Calculated properties

boron monoselenide (BSe) (space group P3̄m1, #164)
functional: HSE06+D3
formation energy from the elements: -0.24 eV/atom